With r2SCAN, we obtain for Y6As2PSe3 [C2/m, No. 12] a density of states at the Fermi level of 0.33 per eV per atom. Calculations on nickel zinc boride (Ni20Zn3B6) [Fm-3m, No. 225] with r2SCAN yield a Bader volume averaged over Ni sites of 10.3 Å^3, a Bader volume averaged over Zn sites of 10.7 Å^3 and a Bader volume averaged over B sites of 7.1 Å^3.